Formula & Space group & Case & Method & Zero-phonon line energy E$_{ZPL}$ for capture of a hole by the defect with charge 0 [eV] & Structural relaxation energy after a defect of charge 0 captures a hole [eV] & Average phonon energy ⟨ħω⟩ for hole trapping at a defect of charge 0 [meV] & HR factor S, lower limit (h⁺ capture, charge state 0) & Classical energy barrier for hole capture by multiphonon emission at charge 0 [eV] & Emission peak energy for radiative hole capture in charge state 0 [eV] \\
\hline
ZnInGaO$_{4}$ (indium gallium zinc oxide) & R3m, No. 160 & substitutional Ir impurity at the In site & HSE06 & 1.92 & 0.73 & 61 & 12.0 & 0.49 & 1.20 \\